Calculated properties

HfO2 [Pca21], interstitial O, net spin 0 μB at charge +2 and 1 μB at charge +1, in a metastable form at charge +2 / HSE (remark: one charge is never the lowest (negative U); one vibration describes it poorly; from an extrapolated curve; such values missed their lab check) / Huang–Rhys factor on the q = +2 potential energy surface, starting from the q = +1 structure 27
a free-standing (111) film of 6 cation layers cut from polar orthorhombic (Pca21) ZrO2, polar axis c, with 1 × (OH⁻ added on the positive face and H⁺ added on the negative face), doped with 1 La for Zr and 1 interstitial H per 46 Å² cell, dopants in the outermost cation layer at the polarization's negative face / LDA on r²SCAN+rVV10 geometries (remark: not checked against measurements; sensitive to the arrangement of H) / Δ[E_vac(+P face) − E_vac(−P face)] on doping 0.97 eV
polar orthorhombic (Pca21) HfO2 with Ba on 3.12% of the cation sites and W on 3.12% of the cation sites, stress-free, one quasi-random Hf30BaWO64 cell, uniform polarization reversal through the tetragonal structure / r²SCAN+rVV10 (remark: this method missed its lab check; the tetragonal structure is distorted; real films switch at far lower fields) / intrinsic coercive field for forward switching, from the steepest slope of the energy path 11.3 MV/cm / intrinsic coercive field for backward switching, from the steepest slope of the energy path 15.4 MV/cm
amorphous Ga-Zn oxide (Ga:Zn = 2:1), Zn atom (with a share of the trapped electrons; neighbours O at 1.98, 1.99 and 2.14 Å; nearest metal Ga at 2.44 Å; 3.31 Å from the defect) at interstitial H (charge -1; as a hydroxyl; nearest metals Ga at 2.4 Å, Zn at 2.7 Å, Ga at 2.7 Å, Ga at 3.0 Å and Zn at 3.1 Å) / r²SCAN ΔSCF (remark: not checked against measurements; a learned potential made the glass; metals trap two of the electrons; without the cell's charged background, about 0.2 eV higher per unit of positive charge) / EB(Zn 2p) − ⟨EB(Zn 2p, defect-free film)⟩ -0.13 eV